First-principles data

W_3 adsorbed on pristine β-Si3N4(0001), most favorable adsorption geometry found, cluster unreacted with the surface by r²SCAN+rVV10 (remark: this method missed its lab check; the surface is metastable, as it has a lower form) => cluster binding energy per atom vs. separated adatoms on the surface (positive = bound) 0.13 eV, formation energy per atom relative to the bulk metal 1.53 eV, binding energy per atom relative to free atoms (positive = bound) 6.83 eV
4H-carborundum, Ru dopant on a Si site, lowest-energy configuration for each charge state by r2SCAN meta-GGA (remark: not checked against measurements) => relaxation volume in charge state +1 with the Fermi level at the valence band maximum 4.6 Å^3, relaxation volume in charge state +1 with the Fermi level at the conduction band minimum 5.0 Å^3, slope of defect formation energy vs. (001) biaxial tensile strain, charge state +1, Fermi level at VBM -154 meV/%, strain derivative of the defect formation energy for uniaxial stress along [100] (tensile strain positive), charge state +1, E_F at the VBM, minimum over defect orientations -62 meV/%, strain coefficient of the formation energy (tension positive) for uniaxial loading along [100] with free lateral relaxation, most positive over orientations, charge +1, Fermi level at E_V -62 meV/%
ZrO2 with the monoclinic P21/c structure and 6.25% cationic substitution by Si, -3% biaxial strain relative to the polar phase's (001) plane, lowest-energy orientation for this phase, one Zr30Si2O64 SQS cell by r2SCAN meta-GGA (remark: not checked against measurements) => relative energy (polar Pca2_1 film = 0) -41.4 meV per formula unit
hydrolysis of the Si-Si bond in SiF3-Si(SiH3)3 (a cluster model of silicon) in aqueous solution, 3 additional explicit water molecules, pure water, associative mechanism by LC-ωPBE-D3(BJ)/SMD//B3LYP-D4 (remark: this method missed its lab check) => free energy of the product complex with respect to the isolated reactants at 25 °C -77.4 kJ mol⁻¹
polar orthorhombic ZrO2 (space group Pca2₁), (011)-oriented film, ε = -2% (biaxial), monodomain, x1 along the long cell axis, x3 along P referenced to fluorite by DFT (PBEsol) (remark: not checked against measurements) => C11 420 GPa, C22 406 GPa, C33 375 GPa, C23 139 GPa, C13 137 GPa, C12 178 GPa
single gas-phase pair of neutral P and Te atoms, lowest-energy electronic solution found by scalar-relativistic r²SCAN => highest occupied molecular orbital energy at a separation of 0.6 Å -3.21 eV, highest occupied molecular orbital energy at a separation of 0.7 Å -2.87 eV, highest occupied molecular orbital energy at a separation of 0.8 Å -2.86 eV, highest occupied molecular orbital energy at a separation of 0.9 Å -2.80 eV, highest occupied molecular orbital energy at a separation of 1 Å -2.79 eV, highest occupied molecular orbital energy at a separation of 1.1 Å -2.82 eV
amorphous InGaZnO4 of low density (5.24 g/cm³), O atom (bonded to 2 In and 1 Ga; 3.81 Å from the defect) at an O vacancy holding one H (charge +1; as H on metal; the missing O was bonded to 1 In, 1 Ga and 1 Zn; nearest metals Ga at 1.5 Å, Zn at 2.4 Å, In at 3.3 Å, Zn at 3.4 Å and Zn at 3.4 Å) by HSE06 on r²SCAN geometries (remark: such values missed their lab check; a learned potential made the glass) => ¹⁷O C_Q 5.85 MHz
polar Pca2₁ phase of HfO2 doped with N on 3.12% of anion sites and compensated by vacancies on 1.56% of O sites, stress-free conditions, Hf32O61N2 computational cell, concerted polarization reversal of the whole cell via the tetragonal state by DFT-LDA (remark: the same calculation in r2SCAN+rVV10 missed its lab check; real films switch at far lower fields) => intrinsic switching field from the maximum slope of the energy path, forward 16.3 MV/cm, ideal coercive field from the steepest point of the switching energy profile, backward 13.5 MV/cm
amorphous SiO2 with one OH group to six Si (modelled as Si36O75H6), reaction Si-OH + H2O → Si-OH + H2O of one molecule with one Si-OH bond, at one 1.62 Å bond picked for a low transition state, with the attacked Si bonded to 4 O, and the leaving O to 1 H and 1 Si at an angle of 114° to the bond by rev-vdW-DF2 on r²SCAN+rVV10 geometries (remark: the same calculation in r2SCAN+rVV10 missed its lab check on reaction energies; the glass is a bond-switching model; an exchange, so it measures only a rearrangement of the glass) => energy of reaction (referenced to the free gas and pristine glass, with the byproduct desorbed to the gas phase, negative when favorable) -0.08 eV
ZrO2:(Sc,Ta) in the polar Pca2₁ phase, on 3.12% and 3.12% of cation sites respectively, 0 GPa, Zr30ScTaO64 quasirandom supercell, single configuration by DFT-LDA (remark: not checked against measurements) => K_VRH 224 GPa, Hill shear modulus, G_H 110 GPa
Cl at the Rh(111)/3C-SiC(111) coincidence interface with Si-terminated SiC, 1 solute per 0.75 nm², 4:3 surface unit cell match, twist angle 30°, SiC strain 0.7% and 0.7% by DFT (PBEsol) (remark: the same calculation in r2SCAN missed its lab check; an idealized interface, with no sites tried inside the SiC; the conductor would break within itself first; includes a transfer of charge that parted faces wouldn't have) => ΔW_sep per solute atom (Rice-Wang), solute on the SiC fracture surface, negative for embrittlement -5.02 eV
zircon (ZrSiO4), interstitial W atom by DD-RSH-CAM (remark: a lower state may be missing; the carriers may be the host's own; a charge may not be stable; this method missed its lab check) => lowest stable charge state -4 e
amorphous oxide with a metal composition of In:Ga:Zn = 1:2:1, Ga atom (neighbours O at 1.86, 1.90 and 1.98 Å; H at 1.55 Å; nearest metal Zn at 2.86 Å; 1.55 Å from the defect) at an O vacancy holding one H (charge -1; as H on metal; the missing O was bonded to 3 Ga; nearest metals In at 1.6 Å, Zn at 1.7 Å, In at 2.6 Å, Ga at 2.7 Å and Zn at 3.9 Å) by HSE06 on r²SCAN geometries (remark: such values missed their lab check; a learned potential made the glass; metals trap two of the electrons, and in HSE06 such forms are almost never as stable as charge +1) => NQCC C_Q for Ga-71 -35.1 MHz, quadrupolar asymmetry 0.30
Ge(100)-2×1 saturated with one OH and one H per dimer (OH groups aligned on one side of the row), band of the Ge-O stretch of OH bonded to Ge (3 modes per cell) at the reacting site before the step O-H* + SiMe3(NMe2) → O-SiMe3* + HNMe2, simulation cell of 1.3 nm² by r²SCAN+rVV10 (remark: not checked against measurements; this method's intensities are noisy on Si and Ge, and weak ones by twofold or more) => IR intensity per cell from the dynamic dipole normal to the surface 80 km/mol
LiRh2Ge in Fm-3m, r2SCAN-relaxed structure by r2SCAN meta-GGA => ballistic conductance per unit area across the (001) plane 0.696 ×10¹⁵ S/m², ballistic conductance per unit area across the (110) plane 0.675 ×10¹⁵ S/m², ballistic conductance per unit area across the (111) plane 0.684 ×10¹⁵ S/m²
amorphous In-Ga-Zn oxide (In:Ga:Zn = 10:1:1), O atom (bonded to 3 In; 3.23 Å from the defect) at an O vacancy holding one H (charge -1; as H on metal; the missing O was bonded to 3 In; nearest metals In at 2.1 Å, In at 2.2 Å, In at 2.3 Å, In at 2.6 Å and In at 3.6 Å) by HSE06 on r²SCAN geometries (remark: such values missed their lab check; a learned potential made the glass; it may ionize in a larger cell; metals trap two of the electrons, and in HSE06 such forms are almost never as stable as charge +1) => ¹⁷O C_Q 3.94 MHz
a single Mo adatom on one layer of pseudomorphic Zn on Cu(100) by r²SCAN+rVV10 (remark: the adatom is metastable, as it's lower once it enters or rearranges the surface; the adatom is partly embedded, or the surface buckles under it; the added element's arrangement is assumed) => shortest adatom–Zn bond length at the global-minimum site 2.69 Å, vertical adatom height in the most favourable adsorption site, referenced to the clean surface's outermost atom 1.97 Å, Bader charge in the most favourable adsorption site 0.24 e, absolute Hirshfeld spin moment of the adatom at its most stable site 4.01 μ_B
Pca21-phase HfO2 doped with 3.12% La and 3.12% Al (cation-site basis) and containing 1.56% compensating O vacancies (O-site basis), zero stress, single Hf30LaAlO63 SQS, single domain, axis 1 ∥ long axis, axis 3 ∥ P (fluorite reference) by r2SCAN meta-GGA (remark: not checked against measurements) => C44 93 GPa, C55 87 GPa, C66 122 GPa
hafnium mononitride in Fm-3m, vacancy-mediated migration of Ni, Hf-site species + V_Hf pair, chemical-potential range cut off by elemental precipitation or spontaneous vacancies, stability against other compounds not imposed by RPBE on r²SCAN geometries (remark: the same calculation in r2SCAN missed its lab check; diffusion in real samples may be far faster) => activation energy of diffusion with equilibrium vacancies, Hf-rich 3.40 eV, activation energy of diffusion with equilibrium vacancies, N-rich 2.64 eV
reaction AlH(N(CH3)2)2* → AlH(N(CH3)2)* + N(CH3)2* on Al-terminated RuAl(100) by r²SCAN+rVV10//rev-vdW-DF2 (remark: the same calculation in rev-vdW-DF2 missed its lab check) => E_a from the adsorbed reactant 1.55 eV, transition-state energy relative to the gas-phase reactant -2.05 eV
initial complex of SiH2Cl2 with AlH3 on the gas-phase ligand-exchange pathway to SiH3Cl + AlH2Cl, singlet state by ωB97M-V//ωB97X-D3(BJ) (remark: not checked against measurements) => enthalpy minus the summed enthalpies of the isolated reactants, all at 298 K -32.3 kJ mol⁻¹
amorphous oxide with a metal composition of In:Ga:Zn = 1:1:2, Ga atom (bonded to 4 O at 1.80 to 1.87 Å), defect-free, melt-quenched sample 2 by r2SCAN meta-GGA (remark: such values missed their lab check; a learned potential made the glass; the sign means little, as η is near 1) => NQCC C_Q for Ga-71 12.7 MHz, quadrupolar asymmetry 0.95
amorphous oxide with a metal composition of In:Ga:Zn = 2:3:1, O atom (neighbours Ga at 1.94 Å (which has 5 O), Ga at 1.95 Å (5 O), Ga at 2.15 Å (5 O), In at 2.18 Å (5 O); 2.49 Å from the defect) at an O vacancy (charge 0; the missing O was bonded to 1 In and 2 Ga; nearest metals Ga at 1.5 Å, Ga at 1.5 Å, In at 2.3 Å, Ga at 2.7 Å and Ga at 3.5 Å) by r²SCAN ΔSCF (remark: not checked against measurements; a learned potential made the glass) => ΔBE(O 1s) relative to the O mean in the defect-free film 0.18 eV
cubic gallium(III) arsenide, defect pair of an O dopant on an As site and a Ga monovacancy, spin-1/2 center with charge -1, near-Cs symmetry by DD-PBE0 on HSE06 geometries => net spin magnetization summed over all As sites 0.83 electrons, net spin magnetization summed over all Ga sites 0.17 electrons, net spin magnetization summed over all O sites 0.00 electrons